Calculated properties

DFT-r2SCAN predicts that neutral Zr on the Y site in N5Y4Zr in I4/m (vs. pure elements, 30 atoms/cell) has a defect formation enthalpy ΔHf of 0.24 eV. DFT-PBEsol predicts that the (010) surface of HgSSe3Zn3 in Cm (slab thickness = 10.0 Å) has a specific surface energy of 0.35 J m⁻². N12 predicts that the (101) surface of Sc3RhCo2 in P4/mmm (11.8 Å film) has a work function of 3.16 eV. DFT-HSE06 gives the (100) surface of Br2Cl4Cs2Te in I4/mmm (slab thickness = 7.5 Å) a calculated bandgap energy of 3.43 eV. DFT-HSE06 predicts that the (101) surface of MoPt in P4/mmm (slab thickness = 4.5 Å) (remark: doubtful: it includes the strain energy of another functional's geometry) has a specific surface energy of 2.30 J m⁻². DFT-HSE06 predicts that In substituting for Ga (site 2 of 6) in Ga6As5Sb in P3m1 (1 in 18) has a calculated largest energy gap near the Fermi level of 0.420 eV and a calculated HOMO-LUMO energy gap ΔEHL of 0.420 eV. DFT-HSE06 predicts that S substituting for O (next to 2 Bi and 1 In) in InBiO4 in Cmmm (1 in 16) (remark: doubtful: the cell isn't fully relaxed) has a substitutional energy of 2.81 eV. HISS gives neutral Sn on the Zr site (8-fold site) in CSn3Zr5 in P63/mcm (calculated in a cell of 36 atoms) (remark: doubtful: the average over energy may be far from the value at the Fermi level itself, and can even change the other way) a density of states within about 0.4 eV of the Fermi energy of 0.364 states/eV per atom. rev-vdW-DF2 gives As3Ca2Pd6 in P-62m a calculated bandgap energy of 0.00 eV. AM05 predicts that OsRuSe2Te2 in C2 (remark: doubtful: it includes the strain energy of another functional's geometry) has an enthalpy of formation of -0.15 eV/atom. DFT-r2SCAN gives a neutral vacant C site (next to 6 Mo) in C2CrMo3N2 in P3m1 (calculated in a cell of 32 atoms) a density of states within about 0.4 eV of the Fermi energy of 0.432 states/eV per atom. PET-OMat-S (machine-learned potential) predicts that B3CCo2Gd2 in P1 has a Voigt–Reuss–Hill shear modulus of 57.21 GPa, a polycrystalline Young's modulus (Hill) of 151.0 GPa, a max. Γ phonon freq. (computed cell) of 1124 1/cm, a ΔE_mix vs. Cc GdCoC2 and Cc GdCoB2 of -10.34 meV per atom, a Poisson's ratio (Voigt–Reuss–Hill average) of 0.320 and a longitudinal sound velocity vl (polycrystalline) of 5.420 km/s. DFT-PBEsol predicts that the (100) surface of K2CuNbS4 in Fddd (4.1 Å film) has a calculated bandgap energy of 0.00 eV. GW (G0W0@r²SCAN) predicts that an Au-on-Zn substitution in Ag2Cl4Zn in I-4 (sublattice concentration 1/5) has a calculated largest energy gap near the Fermi level of 2.258 eV and a calculated HOMO-LUMO energy gap ΔEHL of 1.392 eV. PBEsol+SOC predicts that SrRh2O6 in P-31m has a density of states within about 0.4 eV of the Fermi energy of 0.770 states/eV per atom, a maximum site-projected spin moment of 0.501 μB and a maximum absolute site-resolved orbital moment m_orb of 0.010 μB. DFT-r2SCAN predicts that Mn substituting for W in D019 WIr3 in P63/mmc (16.7% Mn) has a density of states within about 0.4 eV of the Fermi energy of 0.502 states/eV per atom, a spin polarization ratio near the Fermi energy of 15.53 %, a net μ_spin per cell of 4.365 μB and a maximum site-projected spin moment of 3.981 μB. r²SCAN+SOC gives the (010) surface of AgPd8Zn2 in Immm (slab thickness = 10.3 Å) a density of states within about 0.2 eV of the Fermi energy of 0.977 states/eV per atom. DFT-PBEsol predicts that the (110) surface of Co4Cr in I4/m (slab thickness = 11.6 Å) (remark: doubtful) has a mean nearest-neighbour distance of 2.393 Å, a geometric slab thickness excluding atomic radii of 10.62 Å and a shortest interatomic distance d_min of 2.346 Å. DFT-PBEsol predicts that Rh3Pt7 in C2/m (remark: without LO-TO splitting) has an ω_max(Γ) of 214 1/cm. DFT-PBEsol gives BrCl5Cs2Ni in I4mm a calculated largest energy gap near the Fermi level of 4.538 eV and a calculated HOMO-LUMO energy gap ΔEHL of 0.470 eV. evGW0@r²SCAN predicts that a neutral interstitial Cu atom in Ag2AuF6Ga in C2/m (calculated in a cell of 30 atoms) has a calculated largest energy gap near the Fermi level of 2.262 eV and a calculated HOMO-LUMO energy gap ΔEHL of 2.262 eV. DFT-r2SCAN gives GeO4Sr2 in I4/mmm a conduction-band effective mass of 0.41 m_0. DFT (LDA) predicts that a free-standing 2D crystal of S4SnZr in Pmn21 (1L) has an ionisation energy of 6.73 eV. DFT-r2SCAN gives a neutral interstitial B atom in Ag3Ca4Ge in R-3m (calculated in a cell of 32 atoms) a density of states within about 0.4 eV of the Fermi energy of 0.439 states/eV per atom.